Simulation summary

| crystal | system | method | remark | shortest O–Rh bond length between adsorbate and surface [Å] | d_max(O-C) within the adsorbate [Å] | C–H bond length in the adsorbate [Å] | O–H bond length in the adsorbate [Å] |
|---|---|---|---|---|---|---|---|
| HCOOH* on Rh(211) with C5H5 preadsorbed at 1.7 nm⁻² | surface cell area 1.78 nm² | rev-vdW-DF2 | the search may have missed a lower arrangement of the layer | 2.17 | 1.31 | 1.10 | 1.03 |